Within HSE06, a B_C center in zinc-blende silicon carbide (3C polytype, charge +1, spin 1, about C3v symmetry, nucleus: C with 4 Si at 1.88 to 1.90 Å, 3.09 Å from the atom with the most spin, mean of 6 alike) (remark: the ground state is unsure) is found to have a smallest-magnitude principal value of the ¹³C hyperfine tensor of 1.35 MHz, a middle principal component of the carbon-13 HFC tensor (ordered by magnitude) of 2.73 MHz, a largest-magnitude principal value of the ¹³C hyperfine tensor of 14.2 MHz and a core contribution to A_iso(¹³C) of -5.04 MHz.